Computed values

Formula  Case  Functional  Product O–H distance for the shorter of the two bonds formed in the reaction [angstrom]  R_O–H (product, longer of two bonds formed) [angstrom]
α-cristobalite SiO2(101) with 4.9 single silanols per nm²  reaction O-Si(OEt)3* → O-Si(OH)(OEt)2* + CH2=CH2 (alkene elimination; following O-H* + Si(OEt)4 → O-Si(OEt)3* + EtOH; the grafted Si is bonded to one O of the surface), 1.63 nm² cell  r2SCAN+rVV10  0.97  0.98